Computed values

Formula  Space group  Case  Theory  Result
IrCo3Ni  Cm  -  HSE06  electronic density of states near the Fermi level (within about 0.4 eV) 0.296 states/eV per atom; spin polarisation in the vicinity of the Fermi level -15.79 %; maximum local spin moment 2.237 μB
Fe4Si7Ge  Imm2  -  PET-OMat-S (machine-learned potential)  polycrystalline shear wave velocity 3.602 km s⁻¹; Debye temperature ΘD from the average sound velocity 484.6 K
Pt5S3Se5Te2  P3m1  As_S (site 3 of 3), 1/9 substitution  SOGGA  electronic density of states near the Fermi level (within about 0.4 eV) 0.275 states/eV per atom
Ti3AgS6  P-31c  P substituting for S, 1 in 24  r2SCAN  lattice constant a 5.962 Å; c-axis length 12.75 Å; mean distance between the dopant and its 4 nearest neighbours 2.438 Å; change in cell volume per atom 0.123 %